* InGaZnO4 (P2/m, monoclinic), iridium-for-gallium substitution (Ir_Ga), net charge +2, row-wise ordering of Ga and Zn atoms: r²SCAN Bader charge of one O atom 1.8 Å from the defect center -0.97 e, q_Bader(O) averaged over 2 atoms 1.9 Å from the defect center -1.03 e, Bader charge of one O atom 2.0 Å from the defect center -1.14 e, Bader charge of one O atom 2.1 Å from the defect center -1.17 e, Bader charge of one Ga atom 3.2 Å from the defect center 1.90 e, q_Bader(Zn) averaged over 2 atoms 3.2 Å from the defect center 1.32 e
* isolated neutral Al–Ca atom pair, spin-polarized (unrestricted), lowest state found: scalar-relativistic r²SCAN ⟨S**2⟩ at r = 0.45 Å 0.75, ⟨S**2⟩ at r = 0.5 Å 0.75, ⟨S**2⟩ at r = 0.6 Å 0.75, ⟨S**2⟩ at r = 0.7 Å 0.75, ⟨S**2⟩ at r = 0.8 Å 0.75, ⟨S**2⟩ at r = 0.9 Å 3.80
* near-interface Si dangling bond with three O neighbours in SiO2/Si(001) (model 3), 3.6 Å into the amorphous SiO2 from interface 2, total charge 0, reaction: Si• + HCl → Si-Cl + H: LC-ωPBE (remark: one path at one site in one model; the released atom ends up bonded, not free; not checked against measurements) forward reaction barrier 0.41 eV
* Ruddlesden-Popper Sr3Ti2O7 with 2 La for Sr and 2 Sc for Ti in 2 formula units, lowest arrangement found, stress-free, space group P-1, the ideal Ruddlesden-Popper cell's axes a ≤ b: DFT-LDA (remark: the same calculation in r2SCAN+rVV10 missed its lab check) soft-mode frequency (E ∥ a) 127 cm⁻¹, wavenumber of the soft transverse optical phonon polarised along b 127 cm⁻¹, soft-mode frequency ω_s in the c direction 147 cm⁻¹, ratio of the soft-mode dielectric strength to the ionic permittivity along a 0.34, ratio of the soft-mode dielectric strength to the ionic permittivity along b 0.25, c-axis soft-mode contribution normalized to the c-axis ionic dielectric constant 0.11
* F occupying the oxygen site in amorphous 3:2:1 In-Ga-Zn oxide, mean over 3 sites with 2 In + 1 Ga + 1 Zn around the replaced O: HSE (remark: a learned potential made the glass; not checked against measurements; some of its traps are shallow in r2SCAN, and may ionise in a larger cell) (+/-) level's depth below the conduction band minimum -0.98 eV
* aqueous [Zn(C6H5O7)(OH)(H2O)]²⁻ ion, distorted trigonal bipyramidal, singlet, ligand bound by 1 alcohol OH and 2 carboxyl O, protonated at coordinated alcohol O; ligand, in any protonation state: citrate: B3LYP-D4/C-PCM with no outer waters internuclear distance between the most positively charged H and the O bonded to it 0.971 Å, zero-point vibrational energy (ZPVE) 403.2 kJ mol⁻¹, Zn coordination number 5
* monoclinic ZrO2, fluorine-for-oxygen substitution (F_O), threefold-coordinated O site, +1 charge state, free-carrier scattering neglected, defect concentration 1×10²⁰ cm⁻³: PBEsol (partly with r²SCAN force constants) + T-matrix and Boltzmann transport (remark: the same calculation in r2SCAN missed its lab check on dopants that give free carriers; the defect's scattering is probably a little low; the host's anharmonic force constants fit less well than usual) mean phonon scattering rate at 1.5 THz due solely to defect-induced IFC changes 0.19 ns⁻¹, mean phonon scattering rate at 2 THz due solely to defect-induced IFC changes 0.61 ns⁻¹, mean phonon scattering rate at 3 THz due solely to defect-induced IFC changes 4.6 ns⁻¹, mean phonon scattering rate at 4 THz due solely to defect-induced IFC changes 18 ns⁻¹, mean phonon scattering rate at 6 THz due solely to defect-induced IFC changes 41 ns⁻¹, mean phonon scattering rate at 8 THz due solely to defect-induced IFC changes 40 ns⁻¹
* (0001) face of ruthenium with 25% of its hcp hollows filled by oxygen in a 2×2 superstructure, surface Ru atom (bonded to 9 Ru, and to Br of the adsorbate; 1.2 Å below the adsorbate-free surface's top heavy atom; one of 2 alike) beside intact adsorbed HfBr4, adsorbed at a surface density of 0.99 × 10¹⁴ per cm²: r²SCAN ΔSCF on r²SCAN+rVV10 geometries (remark: its lab check passed, but had no case like this; partly dissociated, with a bond stretched by over 18%; a bond of the surface opens) Ru 3d5/2 BE (vs. E_F, one-point calibration to experiment) 279.56 eV, Ru 3d5/2 BE shift from the substrate signal -0.43 eV, initial-state part of BE(Ru 3d5/2) − BE(substrate Ru 3d5/2) -0.38 eV, Ru 3d5/2 core-level shift from the substrate line (final-state part only) -0.05 eV
* N on O's site in amorphous In-Ga oxide (In:Ga = 3:1), at an O site originally bonded to Ga at 1.85 Å, In at 2.17 Å, In at 2.31 Å, In at 2.32 Å, Fermi level at the conduction band minimum, against ½N2 and ½O2: r²SCAN (remark: a learned potential made the glass; not checked against measurements, and a related check on crystals missed; one site in one model) E_form, charge state -1 4.07 eV
* α-cristobalite SiO2(101) with 4.9 single silanols per nm², band of the rock of CH3 bonded to N (mixed with the antisymmetric deformation of CH3 bonded to N; N-C stretch of CH3 bonded to N; the highest in wavenumber of 3 such; one mode per cell) at the reacting site after the step O-Hf(C5H5)(NMe2)2* → O-HfH(C5H5)(NMe2)* + MeN=CH2 (earlier: HfCp(NMe2)3 binds at O-H and loses NMe2 as HNMe2), 1.6 nm² cell: GGA-PBEsol (remark: not checked against measurements; the product may have lower forms; rough, from few k-points) infrared intensity per cell, sum of the two in-plane polarizations 20 km/mol
* the gas-phase reaction Al(NMe2) → Al + NMe2: a collision-limit estimate on r²SCAN-D4//PBE0-D3(BJ) (remark: not checked against measurements) maximum possible log10 k∞ at 200 °C, k∞ in s⁻¹ -21.1, maximum possible log10 k∞ at 300 °C, k∞ in s⁻¹ -14.5, maximum possible log10 k∞ at 400 °C, k∞ in s⁻¹ -9.8
* rutile-phase TiO2 with 1 substitutional Sn on the Ti sublattice per 16-formula-unit supercell, stress-free, space group Fmmm, the ideal rutile cell's axes a ≤ b: DFT-LDA (remark: the same calculation in PBEsol on the r2SCAN+rVV10 structure missed its lab check) ε_∞ along a 7.13, relative permittivity at optical frequencies for E ∥ b 7.13, ε^∞_cc 8.46
* Mg-doped polar orthorhombic HfO2 (Pca2₁) with Mg on 3.12% of cation sites and charge-compensating vacancies on 1.56% of O sites, Hf31MgO63 SQS (one configuration), (111) film, in-plane strain +1% biaxial, single domain, long axis labelled 1, polarization axis labelled 3 with its sense taken from the fluorite parent: GGA-PBEsol (remark: not checked against measurements) 33 component of the piezoelectric stress tensor e -1.16 C m⁻², 31 component of the piezoelectric stress tensor e -1.74 C m⁻², 32 component of the piezoelectric stress tensor e -1.41 C m⁻², 15 component of the piezoelectric stress tensor e -0.29 C m⁻², 24 component of the piezoelectric stress tensor e 0.64 C m⁻²
* zincblende BP (F-43m, cubic), aluminum-for-boron substitution (Al_B), uncharged: r²SCAN interatomic separation r(Al-P) for the 4 P atoms closest to Al 2.21 Å, stretching force constant between aluminum and each of its 4 nearest phosphorus atoms 14.1 eV/Å²
* wurtzite GaN, pair made of an oxygen-for-nitrogen substitution and a vacant gallium site (O_N–Va_Ga), ground-state structure at each charge state q: HSE (remark: not checked against measurements) defect relaxation volume in charge state -2 at E_F = E_VBM 2.7 Å^3, relaxation volume of the defect with charge -2, electron chemical potential at the CBM -9.5 Å^3, ∂E^f/∂ε_biax, (001) plane, tensile ε > 0, q = -2, E_F = VBM -27 meV/%, rate of change of the formation energy with uniaxial-stress tensile strain along [100], q = -2, Fermi energy at the valence band edge, lowest value over orientations -13 meV/%, max. dE_f/dε over orientations (uniaxial stress ∥ [100], tensile ε > 0, q = -2, E_F = E_VBM) -1 meV/%
* SiH3(NMe2) adsorbed on bare Cu(111), coverage 1.14 per nm², intact: vdW-DF2 (remark: the same calculation in r2SCAN+rVV10 missed its lab check) electronic adsorption energy ΔE_ads, exothermic negative -0.49 eV
* SiO2 on Si0.5Ge0.5(001) strained to Si, O atom (bonded to 1 H at 1.05 Å and 2 Si at 1.72 to 1.73 Å; bonded to the added H; 4.2 Å into the amorphous SiO2 from the interface) at interstitial H (charge +1; 4.8 Å into the amorphous SiO2 from the interface) in a stack: PBEsol ΔSCF on HSE06 geometries (remark: atoms' shifts narrowly missed their lab check; one small model of the interface; the alloy is an ordered stand-in) O 1s BE shift (reference: mean peak position inside the amorphous SiO2, defect absent) 2.67 eV, oxygen 1s chemical shift excluding final-state screening, referred to the average photoemission line inside the amorphous SiO2 film without the defect 2.83 eV, total minus initial-state O 1s BE shift, both measured from the mean line inside the amorphous SiO2 with the defect absent -0.16 eV
* an isolated pair of neutral As and Rb atoms, lowest electronic state found, head-on collision, by centre-of-mass energy: scalar-relativistic CCSD(T) (remark: not checked against measurements) r_min(E = 1 eV) 2.323 Å, r_min(E = 3 eV) 2.050 Å, r_min(E = 10 eV) 1.712 Å, r_min(E = 30 eV) 1.421 Å, r_min(E = 100 eV) 1.112 Å, r_min(E = 300 eV) 0.844 Å
* the reaction Ni(CH2CHCH2)* → Ni* + CH2CHCH2* on Ni-terminated δ-Ni2Si(100) (axes b < a < c): harmonic transition-state theory on RPBE//rev-vdW-DF2 (remark: the saddle has no imaginary mode on a rigid slab) log10 of the rate constant of the forward reaction in s⁻¹ at 200 °C 10.6, log10 of the rate constant of the forward reaction in s⁻¹ at 300 °C 11.0, log10 of the rate constant of the forward reaction in s⁻¹ at 400 °C 11.3, common logarithm of the rate constant of the back reaction in s⁻¹ per site, at 300 °C and unit coverages 9.9
* gas-phase EI fragmentation CF2Cl2 + e⁻ → [CF2Cl]⁺ + Cl + 2e⁻: B2GP-PLYP-D3(BJ)//ωB97X-D3(BJ) (remark: this method's mean absolute error is over its lab check's limit) thermochemical onset at 0 K 11.83 eV
* one V atom on defect-free freestanding single-layer GaS: rev-vdW-DF2 on r²SCAN+rVV10 geometries (remark: not checked against measurements; assumes that the spin changes freely) through-plane migration barrier across the sheet from the deepest site 1.39 eV
* F occupying the oxygen site in amorphous 3:1:1 In-Ga-Zn oxide, O site originally coordinated by four In atoms at 2.12, 2.24, 2.34 and 2.37 Å: HSE (remark: a learned potential made the glass; not checked against measurements; one site in one model; the ion has left its site, so it's more like an interstitial near a neutral vacancy; a lower form of another sort isn't counted) (+/-) level's depth below the conduction band minimum -1.04 eV
* otherwise clean Si(001)-2×1 with one P atom substituted at the nearest equivalent top-layer site that is not bonded to the site, reaction PH2* → PH* + H* (decomposition of an adsorbed fragment; the group's H moves to a surface Si atom that is two bonds from its site, and its P atom bonds to a surface Si atom that is bonded to its site) at the two atoms of one dimer (Si-PH2 and Si-H), surface cell area 2.36 nm²: r²SCAN+rVV10 (remark: not checked against measurements; a bare dimer is flat rather than buckled in some state; its electronic state is in doubt) reaction energy (ΔE_rxn) -0.22 eV
* solid Ir(C15H27Si)(C6H10) (C15H27Si has SMILES Cc1c(C)c([Si](C)(C)C(C)(C)C)[c-](C)c1C, C6H10 has SMILES C=C(C)C(=C)C), molecular crystal, space group P-1, 2 formula units per primitive cell, hypothetical packing copied from the Rh analogue: rev-vdW-DF2 ρ_calc 1.606 g cm⁻³
* Sr-doped polar orthorhombic HfO2 (Pca2₁) with Sr on 3.12% of cation sites and charge-compensating vacancies on 1.56% of O sites, (001) film, -2% biaxial strain, one Hf31SrO63 SQS: r²SCAN (remark: not checked against measurements) a-axis lattice constant 5.154 Å, lattice constant b 4.935 Å, lattice constant c 5.149 Å
* alpha-GeSe, oxygen-for-selenium substitution (O_Se), growth conditions chosen to minimise the dopant's formation energy, chemical potentials of -2.85 eV (O) and -0.45 eV (Se) referenced to the elements: r²SCAN+rVV10 with HSE06 band edges (remark: not checked against measurements) formation energy E_f of the defect with charge 0 for a Fermi level at the top of the valence band 1.19 eV, formation energy E_f of the defect with charge -1 for a Fermi level at the top of the valence band 2.61 eV, formation energy E_f of the defect with charge -2 for a Fermi level at the top of the valence band 3.86 eV, formation energy for E_F in the middle of the band gap 1.19 eV
* one Ag atom on free-standing graphene with a trivacancy: RPBE on r²SCAN+rVV10 geometries (remark: not checked against measurements; a trap on the path costs more to leave; leaving the opening costs more) penetration barrier through the sheet from the landing site 0.10 eV
* gaseous GaPhCl2, name: dichloro(phenyl)gallium: ωB97M-V without VV10//ωB97X-D3(BJ) (remark: not checked against measurements) static electronic polarizability (α_xx + α_yy + α_zz)/3 18.7 Å^3
* Si-terminated fluorite CoSi2(100) roughened by 0.5 monolayer of its own atoms on random lattice sites, mean over 2 configurations, 113 Å² surface unit cell: r²SCAN (remark: not checked against measurements; the bare face reconstructs in this cell) fraction of reflected electrons with conserved in-plane wavevector 0.41, electron interband reflection coefficient 0.49
* amorphous In2O3, In atom (bonded to 5 O; to 6 O without the defect; 2.80 Å from the defect) at an O vacancy holding one H (charge +1; as H on metal; the missing O was bonded to 3 In; nearest metals In at 2.3 Å, In at 2.7 Å, In at 2.8 Å, In at 2.8 Å and In at 3.6 Å): r²SCAN (remark: such values missed their lab check, which had only other elements; a learned potential made the glass) C_Q (e²qQ/h) of ¹¹⁵In 372 MHz, EFG tensor asymmetry 0.55
* hydroxylated α-Al2O3(0001) (15.3 bridging OH/nm²), C atom (in C10H14IrO4; bonded to O and 2 C; C-O 1.28 Å, C-C 1.40 to 1.50 Å; one of 2 alike) of the adsorbed product of the step O-H* + Ir(acac)3 → O-Ir(acac)2* + Hacac, adsorbed at a surface density of 0.73 × 10¹⁴ per cm²: r²SCAN ΔSCF on r²SCAN+rVV10 geometries (remark: its lab check passed, but had no case like this; the product may have lower forms; less sure, as electrons probably drifted into a level that the hole pulls down) E_B(C 1s) (adsorbate-free surface E_vac = 0, calibrated to one experimental line) 290.82 eV
* clean W(110), reaction Hf(NEtMe)4 → C12H31HfN4* + H* (by C-H scission; Hf(NEtMe)4 = tetrakis(ethylmethylamido)hafnium) at a full inhibitor layer of ethanol (bound by EtOH → C2H5O* + ½ H2; 6.7 per nm²), 1.48 nm² surface unit cell: r²SCAN+rVV10 (remark: an unconfirmed saddle; the inhibitors move aside, over an unknown barrier) reacting C···H separation at the transition state 1.51 Å, reacting H···W separation at the transition state 2.04 Å, reacting C···W separation at the transition state 2.64 Å